Computed values

[PBEsol on r²SCAN geometries] TaC (tantalum carbide) (Fm-3m), Mn impurity, rich limits from the elemental reference phases or the onset of spontaneous vacancy formation, neglecting secondary compound phases (remark: not checked against measurements): equilibrium interstitial diffusion activation energy Q in the Ta-rich limit, measured from its lowest-energy site = 5.99 eV, equilibrium interstitial diffusion activation energy Q in the C-rich limit, measured from its lowest-energy site = 6.42 eV
[HSE06 on r²SCAN geometries] HfO2 (hafnia) (P21/c), baddeleyite, a < b < c, β = 100°, uniaxial strain perpendicular to (001), transverse lattice vectors fixed (remark: not checked against measurements): ideal uniaxial strength at zero transverse strain (estimated at the strain where the r2SCAN stress peaks) = 16.7 GPa
[r2SCAN] hole-induced peroxide defect (self-trapped holes, net charge +2) in amorphous In-Ga-Zn oxide of atomic ratio In:Ga:Zn = 2:1:1, localized within a few Å of an O site at the valence band maximum, originally coordinated by one Ga (1.88 Å) and two Zn (1.88, 1.91 Å) (remark: a learned potential made the glass; not checked against measurements, and a related check on crystals missed; one site in one model; the holes would rather be in the valence band): (2+/0) transition level below the conduction band = 1.44 eV, (2+/0) transition level above the valence band = -0.18 eV
[r2SCAN] Ga2O3 (gallium(III) oxide) (C2/m), β-Ga2O3 structure type with b < c < a and β = 104°, under (001) biaxial tension, equal in-plane strains, zero out-of-plane normal stress (remark: past the first instability in r2SCAN): relative volume change at 6% biaxial strain = 9.0 %, relative volume change at 8% biaxial strain = 12.3 %, relative volume change at 10% biaxial strain = 15.7 %, relative volume change at 11% biaxial strain = 17.7 %, relative volume change at 12% biaxial strain = 20.1 %
[r²SCAN+rVV10] bare C54-TiSi2(001), tetrakis(dimethylamido)hafnium adsorbed on a full inhibitor layer of bis(dimethylamino)dimethylsilane (bound by SiMe2(NMe2)2 → SiC4H12N* + C2H6N*; 1.3 per nm²), 1.57 nm² cell (remark: not checked against measurements; the slab has a lower form): adsorption energy of the intact molecule, negative when bound = -0.69 eV
[DD-r²SCAN] beta-silicon nitride (P63/m), Si-vacancy pair (SiN–VN), on N bonded to 3 Si at 1.73 Å on average and N bonded to 3 Si at 1.74 Å on average, magnetization 0 μB per cell at charge 0 and 1 μB per cell at charge -1, not the lowest-energy form at charge -1 (remark: one charge is never the lowest (negative U); from an extrapolated curve; such barriers missed their lab check, and real ones can be far lower): classical barrier to electron trapping by the defect in charge state 0, from configuration-coordinate curves = 1.45 eV
[r²SCAN+rVV10] MoOCl4 on mono-Cl-terminated Si(100)-(2×1), both dimer atoms carrying one Cl each, molecular adsorbate, areal density 0.85 nm⁻² (remark: the gap nearly closes, so it's sensitive to the cell and method): shortest nonbonded Mo···Cl distance between adsorbate Mo and surface Cl = 3.33 Å, largest adsorption-induced change in Mo-Cl bond length = 0.010 Å, largest adsorption-induced change in Mo-O bond length = -0.001 Å
[r²SCAN ΔSCF on r²SCAN+rVV10 geometries] pristine p(2×2)-reconstructed Ge(100) with buckled dimers, surface Ge atom (bonded to 3 Ge, and to O of the adsorbate; 3.3 Å below the adsorbate-free surface's top heavy atom) beside reacted O2 (split into 2 × O (on Ge)), areal coverage of 0.78 per square nanometer (remark: a 3p hole stands in for the 3d one; other products may be lower): Ge 3d5/2 core ionization energy (relative to the vacuum level of the surface with no adsorbate, calibrated using one experimental peak) = 34.29 eV, ΔBE(Ge 3d5/2) vs. the substrate peak = 0.49 eV, Ge 3d5/2 XPS shift due to initial-state effects, measured from the substrate's own peak = 0.34 eV, Ge 3d5/2 XPS shift due to final-state effects, measured from the substrate's own peak = 0.15 eV